{"compound": "2H-CuAlO2", "space_group": "P63/mmc", "system": "temperature: 300", "measured": "CuAlO2 (delafossite, R-3m): thermal conductivity 3.5 W/(m K) (298 K)", "method": "Boltzmann equation in r2SCAN", "mean κ_lat at room temperature obtained by solving the phonon Boltzmann equation with r2SCAN force constants [W/m-K]": 63.07, "smallest eigenvalue of the κL tensor at room temperature (r2SCAN-BTE) [W/m-K]": 55.49, "lattice thermal conductivity anisotropy ratio κ_max/κ_min at room temperature (BTE, r2SCAN)": 1.41, "mean relative phonon linewidth at room temperature (BTE, r2SCAN) [%]": 1.62, "fraction of the phonon thermal conductivity carried by interband tunneling at room temperature (r2SCAN BTE) [%]": 0.35}
{"compound": "tetragonal Y2S3", "space_group": "P-4m2", "system": "temperature: 300", "method": "Boltzmann equation in r2SCAN", "mean κ_lat at room temperature obtained by solving the phonon Boltzmann equation with r2SCAN force constants [W/m-K]": 7.43, "lattice thermal conductivity along the least conductive direction at room temperature (r2SCAN) [W/m-K]": 5.88, "κph anisotropy (most conductive over least conductive direction) at room temperature in r2SCAN": 1.4, "r2SCAN average phonon linewidth-to-frequency ratio at room temperature [%]": 1.2, "fraction of the phonon thermal conductivity carried by interband tunneling at room temperature (r2SCAN BTE) [%]": 1.51}
{"compound": "tetragonal Cd2SnSiAs4", "space_group": "I-4", "system": "temperature: 300, grain: 50", "method": "Boltzmann equation in r2SCAN", "mean κ_lat at room temperature obtained by solving the phonon Boltzmann equation with r2SCAN force constants [W/m-K]": 6.11, "smallest eigenvalue of the κL tensor at room temperature (r2SCAN-BTE) [W/m-K]": 5.65, "lattice thermal conductivity anisotropy ratio κ_max/κ_min at room temperature (BTE, r2SCAN)": 1.12, "mean relative phonon linewidth at room temperature (BTE, r2SCAN) [%]": 1.21, "fraction of the phonon thermal conductivity carried by interband tunneling at room temperature (r2SCAN BTE) [%]": 1.19, "r2SCAN orientationally averaged lattice thermal conductivity κ_lat for 50 nm grains at room temperature [W/m-K]": 2}
{"compound": "monoclinic Ba4ZrAs4", "space_group": "P21/c", "system": "temperature: 300", "method": "Boltzmann equation in r2SCAN", "mean κ_lat at room temperature obtained by solving the phonon Boltzmann equation with r2SCAN force constants [W/m-K]": 0.60, "smallest eigenvalue of the κL tensor at room temperature (r2SCAN-BTE) [W/m-K]": 0.55, "lattice thermal conductivity anisotropy ratio κ_max/κ_min at room temperature (BTE, r2SCAN)": 1.13, "r2SCAN average phonon linewidth-to-frequency ratio at room temperature [%]": 2.5, "wave-like tunneling fraction of the lattice thermal conductivity at room temperature calculated with r2SCAN [%]": 31}
{"compound": "rhombohedral Sn2Ge3Te5", "space_group": "R3m", "system": "temperature: 300", "method": "Boltzmann equation in r2SCAN+rVV10", "mean κ_lat at room temperature obtained by solving the phonon Boltzmann equation with r2SCAN force constants [W/m-K]": 1.62, "smallest eigenvalue of the κL tensor at room temperature (r2SCAN-BTE) [W/m-K]": 1.15, "lattice thermal conductivity anisotropy ratio κ_max/κ_min at room temperature (BTE, r2SCAN)": 1.62, "mean relative phonon linewidth at room temperature (BTE, r2SCAN) [%]": 2.69, "fraction of the phonon thermal conductivity carried by interband tunneling at room temperature (r2SCAN BTE) [%]": 15.79}
{"compound": "rhombohedral RhBO3", "space_group": "R-3c", "system": "temperature: 300, grain: 20", "method": "Boltzmann equation in r2SCAN", "mean κ_lat at room temperature obtained by solving the phonon Boltzmann equation with r2SCAN force constants [W/m-K]": 63.27, "smallest eigenvalue of the κL tensor at room temperature (r2SCAN-BTE) [W/m-K]": 58.33, "lattice thermal conductivity anisotropy ratio κ_max/κ_min at room temperature (BTE, r2SCAN)": 1.13, "mean relative phonon linewidth at room temperature (BTE, r2SCAN) [%]": 0.56, "fraction of the phonon thermal conductivity carried by interband tunneling at room temperature (r2SCAN BTE) [%]": 0.53, "r2SCAN orientationally averaged lattice thermal conductivity κ_lat for 20 nm grains at room temperature [W/m-K]": 11.7}
{"compound": "trigonal AgBeAlO3", "space_group": "P3m1", "system": "temperature: 300, grain: 20", "method": "Boltzmann equation in r2SCAN", "mean κ_lat at room temperature obtained by solving the phonon Boltzmann equation with r2SCAN force constants [W/m-K]": 48.66, "smallest eigenvalue of the κL tensor at room temperature (r2SCAN-BTE) [W/m-K]": 24.42, "lattice thermal conductivity anisotropy ratio κ_max/κ_min at room temperature (BTE, r2SCAN)": 2.49, "mean relative phonon linewidth at room temperature (BTE, r2SCAN) [%]": 0.65, "fraction of the phonon thermal conductivity carried by interband tunneling at room temperature (r2SCAN BTE) [%]": 0.30, "r2SCAN orientationally averaged lattice thermal conductivity κ_lat for 20 nm grains at room temperature [W/m-K]": 16.3}
{"compound": "tetragonal CuAuGa2Te4", "space_group": "I-4", "system": "temperature: 300", "method": "Boltzmann equation in r2SCAN", "mean κ_lat at room temperature obtained by solving the phonon Boltzmann equation with r2SCAN force constants [W/m-K]": 1.55, "smallest eigenvalue of the κL tensor at room temperature (r2SCAN-BTE) [W/m-K]": 1.39, "lattice thermal conductivity anisotropy ratio κ_max/κ_min at room temperature (BTE, r2SCAN)": 1.18, "mean relative phonon linewidth at room temperature (BTE, r2SCAN) [%]": 3.35, "fraction of the phonon thermal conductivity carried by interband tunneling at room temperature (r2SCAN BTE) [%]": 5.59}
{"compound": "ZnSb2", "space_group": "P21/c", "system": "temperature: 300", "method": "Boltzmann equation in r2SCAN", "mean κ_lat at room temperature obtained by solving the phonon Boltzmann equation with r2SCAN force constants [W/m-K]": 6.82, "smallest eigenvalue of the κL tensor at room temperature (r2SCAN-BTE) [W/m-K]": 5.75, "lattice thermal conductivity anisotropy ratio κ_max/κ_min at room temperature (BTE, r2SCAN)": 1.52, "mean relative phonon linewidth at room temperature (BTE, r2SCAN) [%]": 0.91, "fraction of the phonon thermal conductivity carried by interband tunneling at room temperature (r2SCAN BTE) [%]": 1.60}
{"compound": "monoclinic Cs2SnSi3As6", "space_group": "C2/c", "system": "temperature: 300", "method": "Boltzmann equation in r2SCAN", "mean κ_lat at room temperature obtained by solving the phonon Boltzmann equation with r2SCAN force constants [W/m-K]": 1.37, "smallest eigenvalue of the κL tensor at room temperature (r2SCAN-BTE) [W/m-K]": 0.36, "lattice thermal conductivity anisotropy ratio κ_max/κ_min at room temperature (BTE, r2SCAN)": 5.18, "r2SCAN average phonon linewidth-to-frequency ratio at room temperature [%]": 1.4, "wave-like tunneling fraction of the lattice thermal conductivity at room temperature calculated with r2SCAN [%]": 14}
{"compound": "monoclinic Si13As9", "space_group": "P2/m", "system": "temperature: 300", "method": "Boltzmann equation in r2SCAN", "mean κ_lat at room temperature obtained by solving the phonon Boltzmann equation with r2SCAN force constants [W/m-K]": 23.99, "lattice thermal conductivity along the least conductive direction at room temperature (r2SCAN) [W/m-K]": 2.45, "κph anisotropy (most conductive over least conductive direction) at room temperature in r2SCAN": 20.4, "r2SCAN average phonon linewidth-to-frequency ratio at room temperature [%]": 0.3, "fraction of the phonon thermal conductivity carried by interband tunneling at room temperature (r2SCAN BTE) [%]": 1.00}
{"compound": "Cu2ZnSiTe4", "space_group": "I-4", "system": "temperature: 300", "method": "Boltzmann equation in r2SCAN", "mean κ_lat at room temperature obtained by solving the phonon Boltzmann equation with r2SCAN force constants [W/m-K]": 7.84, "smallest eigenvalue of the κL tensor at room temperature (r2SCAN-BTE) [W/m-K]": 7.83, "lattice thermal conductivity anisotropy ratio κ_max/κ_min at room temperature (BTE, r2SCAN)": 1.00, "mean relative phonon linewidth at room temperature (BTE, r2SCAN) [%]": 1.15, "fraction of the phonon thermal conductivity carried by interband tunneling at room temperature (r2SCAN BTE) [%]": 1.02}
{"compound": "KTl3Te2SeS", "space_group": "P21", "system": "temperature: 300", "method": "Boltzmann equation in r2SCAN+rVV10", "mean κ_lat at room temperature obtained by solving the phonon Boltzmann equation with r2SCAN force constants [W/m-K]": 0.35, "smallest eigenvalue of the κL tensor at room temperature (r2SCAN-BTE) [W/m-K]": 0.22, "lattice thermal conductivity anisotropy ratio κ_max/κ_min at room temperature (BTE, r2SCAN)": 2.52, "mean relative phonon linewidth at room temperature (BTE, r2SCAN) [%]": 7.53, "fraction of the phonon thermal conductivity carried by interband tunneling at room temperature (r2SCAN BTE) [%]": 28.35}
{"compound": "orthorhombic Eu2Ta4WMoS12", "space_group": "Amm2", "system": "temperature: 300", "method": "Boltzmann equation in r2SCAN", "remark": "without scattering by spins", "mean κ_lat at room temperature obtained by solving the phonon Boltzmann equation with r2SCAN force constants [W/m-K]": 8.47, "lattice thermal conductivity along the least conductive direction at room temperature (r2SCAN) [W/m-K]": 2.34, "κph anisotropy (most conductive over least conductive direction) at room temperature in r2SCAN": 5.1}
{"compound": "CaZnSnP2", "space_group": "P63mc", "system": "temperature: 300", "method": "Boltzmann equation in r2SCAN+rVV10", "mean κ_lat at room temperature obtained by solving the phonon Boltzmann equation with r2SCAN force constants [W/m-K]": 6.24, "lowest directional κL at room temperature (r2SCAN+vdW) [W/m-K]": 3.73, "κL,max/κL,min (r2SCAN+vdW, 300 K)": 2, "r2SCAN+vdW average phonon linewidth-to-frequency ratio at room temperature [%]": 1.5, "fraction of the phonon thermal conductivity carried by interband tunneling at room temperature (r2SCAN BTE) [%]": 1.27}
{"compound": "wurtzite MgS", "space_group": "P63mc", "system": "temperature: 300", "method": "Boltzmann equation in r2SCAN", "mean κ_lat at room temperature obtained by solving the phonon Boltzmann equation with r2SCAN force constants [W/m-K]": 40.67, "lattice thermal conductivity along the least conductive direction at room temperature (r2SCAN) [W/m-K]": 39.9, "lattice thermal conductivity anisotropy ratio κ_max/κ_min at room temperature (BTE, r2SCAN)": 1.06, "mean relative phonon linewidth at room temperature (BTE, r2SCAN) [%]": 0.63, "fraction of the phonon thermal conductivity carried by interband tunneling at room temperature (r2SCAN BTE) [%]": 0.18}
{"compound": "tetragonal ZnBeTe2", "space_group": "I-42d", "system": "temperature: 300", "method": "Boltzmann equation in r2SCAN", "mean κ_lat at room temperature obtained by solving the phonon Boltzmann equation with r2SCAN force constants [W/m-K]": 15.92, "lattice thermal conductivity along the least conductive direction at room temperature (r2SCAN) [W/m-K]": 15.1, "lattice thermal conductivity anisotropy ratio κ_max/κ_min at room temperature (BTE, r2SCAN)": 1.08, "mean relative phonon linewidth at room temperature (BTE, r2SCAN) [%]": 0.52, "fraction of the phonon thermal conductivity carried by interband tunneling at room temperature (r2SCAN BTE) [%]": 0.92}
{"compound": "orthorhombic Lu2TeS2", "space_group": "Immm", "system": "temperature: 300", "method": "Boltzmann equation in r2SCAN+rVV10", "mean κ_lat at room temperature obtained by solving the phonon Boltzmann equation with r2SCAN force constants [W/m-K]": 4.70, "smallest eigenvalue of the κL tensor at room temperature (r2SCAN-BTE) [W/m-K]": 3.28, "lattice thermal conductivity anisotropy ratio κ_max/κ_min at room temperature (BTE, r2SCAN)": 1.74, "r2SCAN+vdW average phonon linewidth-to-frequency ratio at room temperature [%]": 4.1, "fraction of the phonon thermal conductivity carried by interband tunneling at room temperature (r2SCAN BTE) [%]": 1.66}
{"compound": "orthorhombic Sn(OH)N", "space_group": "Cmc21", "system": "temperature: 300", "method": "Boltzmann equation in r2SCAN+rVV10", "mean κ_lat at room temperature obtained by solving the phonon Boltzmann equation with r2SCAN force constants [W/m-K]": 32.81, "lowest directional κL at room temperature (r2SCAN+vdW) [W/m-K]": 7.85, "lattice thermal conductivity anisotropy ratio κ_max/κ_min at room temperature (BTE, r2SCAN)": 5.79, "r2SCAN+vdW average phonon linewidth-to-frequency ratio at room temperature [%]": 1.1, "fraction of the phonon thermal conductivity carried by interband tunneling at room temperature (r2SCAN BTE) [%]": 0.47}
{"compound": "orthorhombic WO3", "space_group": "Aea2", "system": "temperature: 300", "method": "Boltzmann equation in r2SCAN", "mean κ_lat at room temperature obtained by solving the phonon Boltzmann equation with r2SCAN force constants [W/m-K]": 4.29, "smallest eigenvalue of the κL tensor at room temperature (r2SCAN-BTE) [W/m-K]": 2.16, "lattice thermal conductivity anisotropy ratio κ_max/κ_min at room temperature (BTE, r2SCAN)": 3.68, "mean relative phonon linewidth at room temperature (BTE, r2SCAN) [%]": 1.91, "fraction of the phonon thermal conductivity carried by interband tunneling at room temperature (r2SCAN BTE) [%]": 19.63}
{"compound": "tetragonal PaMnCSb", "space_group": "P4/nmm", "system": "temperature: 300", "method": "Boltzmann equation in r2SCAN", "remark": "without scattering by spins", "mean κ_lat at room temperature obtained by solving the phonon Boltzmann equation with r2SCAN force constants [W/m-K]": 7.40, "lattice thermal conductivity along the least conductive direction at room temperature (r2SCAN) [W/m-K]": 2.08, "κph anisotropy (most conductive over least conductive direction) at room temperature in r2SCAN": 4.8}
{"compound": "beta-TaON", "system": "temperature: 300", "method": "Boltzmann equation in r2SCAN", "mean κ_lat at room temperature obtained by solving the phonon Boltzmann equation with r2SCAN force constants [W/m-K]": 24.42, "smallest eigenvalue of the κL tensor at room temperature (r2SCAN-BTE) [W/m-K]": 23.14, "lattice thermal conductivity anisotropy ratio κ_max/κ_min at room temperature (BTE, r2SCAN)": 1.09, "mean relative phonon linewidth at room temperature (BTE, r2SCAN) [%]": 0.87, "fraction of the phonon thermal conductivity carried by interband tunneling at room temperature (r2SCAN BTE) [%]": 1.27}
{"compound": "trigonal Li2CaO2", "space_group": "P-3m1", "system": "temperature: 300, grain: 20", "method": "Boltzmann equation in r2SCAN", "mean κ_lat at room temperature obtained by solving the phonon Boltzmann equation with r2SCAN force constants [W/m-K]": 9.26, "smallest eigenvalue of the κL tensor at room temperature (r2SCAN-BTE) [W/m-K]": 8.34, "lattice thermal conductivity anisotropy ratio κ_max/κ_min at room temperature (BTE, r2SCAN)": 1.17, "mean relative phonon linewidth at room temperature (BTE, r2SCAN) [%]": 2.64, "fraction of the phonon thermal conductivity carried by interband tunneling at room temperature (r2SCAN BTE) [%]": 3.68, "r2SCAN orientationally averaged lattice thermal conductivity κ_lat for 20 nm grains at room temperature [W/m-K]": 4.6}
{"compound": "cubic LaNiBi", "space_group": "F-43m", "system": "temperature: 300", "method": "Boltzmann equation in r2SCAN", "mean κ_lat at room temperature obtained by solving the phonon Boltzmann equation with r2SCAN force constants [W/m-K]": 3.40, "smallest eigenvalue of the κL tensor at room temperature (r2SCAN-BTE) [W/m-K]": 3.40, "lattice thermal conductivity anisotropy ratio κ_max/κ_min at room temperature (BTE, r2SCAN)": 1.00, "mean relative phonon linewidth at room temperature (BTE, r2SCAN) [%]": 2.00, "fraction of the phonon thermal conductivity carried by interband tunneling at room temperature (r2SCAN BTE) [%]": 3.02}